formula & case & method & average length of the bonds to the host lattice formed by nitrogen in the topmost atomic plane [Å] & mean length of the N atom's bonds to the host (in the second atomic layer (a fourfold site next to two anions)) [Å] & mean length of the N atom's bonds to the host (in the second atomic layer (a threefold site next to one anion)) [Å] & average N bond length to host neighbours, 4th atomic layer [Å] & d_avg of the N–host bonds with N in atomic layer 6 [Å] & mean length of the N atom's bonds to the host (in the eighth atomic layer) [Å] \\
\hline
bare GaAs (001) slab with a c(4×4)β surface reconstruction & neutral N atom on As's site, A = 1.28 nm² per surface cell & r2SCAN+rVV10 & 1.93 & 2.07 & 1.91 & 2.02 & 2.06 & 2.05 \\